formula, case, functional, remark, result
gaseous SiFCl2⁺, "singlet, cation of: dichlorofluorosilyl radical", ωB97X-D3(BJ), -, Hirshfeld charge on the Si atom 0.77 e; Hirshfeld charge on the F atom -0.09 e; Hirshfeld charge on each Cl atom 0.16 e
gaseous SiHCl⁻, "doublet, anion of: chlorosilylene", ωB97X-D3(BJ), -, Hirshfeld charge on the Si atom -0.44 e; Hirshfeld charge on the H atom -0.17 e; Hirshfeld charge on the Cl atom -0.39 e; Hirshfeld spin population on the Si atom 0.88; Hirshfeld spin population on the H atom 0.04; Hirshfeld spin population on the Cl atom 0.08
gaseous SiEt(OMe)2⁺, "singlet, cation of: ethyldimethoxosilicon", ωB97X-D3(BJ), -, Hirshfeld charge on the Si atom 0.76 e; Hirshfeld charge on the ethyl ligand 0.16 e; Hirshfeld charge on each methoxo ligand 0.04 e
gaseous SiCl2(AsH3)⁺, "doublet, cation of: (arsine)dichlorosilicon", ωB97X-D3(BJ), -, Hirshfeld charge on the Si atom 0.36 e; Hirshfeld charge on each Cl atom 0.01 e; Hirshfeld charge on the arsine ligand 0.62 e; Hirshfeld spin population on the Si atom 0.64; Hirshfeld spin population on each Cl atom 0.11; Hirshfeld spin population on the arsine ligand 0.13
gaseous SiHCl2Br⁻, "doublet, anion of: bromodichlorosilane", ωB97X-D3(BJ), -, Hirshfeld charge on the Si atom 0.10 e; Hirshfeld charge on the H atom -0.10 e; least positive Hirshfeld charge on one Cl atom -0.34 e; most positive Hirshfeld charge on one Cl atom -0.25 e; Hirshfeld charge on the Br atom -0.41 e; Hirshfeld spin population on the Si atom 0.54
gaseous Si(allyl)F3⁺, "doublet, cation of: (allyl)trifluorosilane", ωB97X-D3(BJ), -, Hirshfeld charge on the Si atom 0.70 e; Hirshfeld charge on the allyl ligand 0.72 e; Hirshfeld charge on each F atom -0.14 e; Hirshfeld spin population on the Si atom 0.07; Hirshfeld spin population on the allyl ligand 0.90; Hirshfeld spin population on each F atom 0.01
gaseous SiF(OH)2⁺, "singlet, cation of: fluorodihydroxosilicon", ωB97X-D3(BJ), -, Hirshfeld charge on the Si atom 0.98 e; Hirshfeld charge on the F atom -0.09 e; Hirshfeld charge on each hydroxo ligand 0.05 e
gaseous SiH(NMe2)⁻, "doublet, anion of: (dimethylamido)hydridosilicon", ωB97X-D3(BJ), more diffuse functions might bind the anion more; the ion is at best metastable, Hirshfeld charge on the Si atom -0.45 e; Hirshfeld charge on the lone H on the central Si -0.16 e; Hirshfeld charge on the dimethylamido ligand -0.39 e; Hirshfeld spin population on the Si atom 0.79; Hirshfeld spin population on the lone H on the central Si 0.04; Hirshfeld spin population on the dimethylamido ligand 0.17